According to r²SCAN, Hf3GeO8 [I-42m, no. 121] has a formation energy from the elements of -3.32 eV/atom. According to r²SCAN, intermetallic MgTi3Co4(0001) surface [R-3m, no. 166] (remark: on the Co side of (0001), N next to Co and Ti, H to Co) has a NH3 dissociation barrier relative to the adsorbed molecule at the r2SCAN level of 0.50 eV and a TS energy for NH3 bond scission calculated with the r2SCAN meta-GGA of -0.663 eV.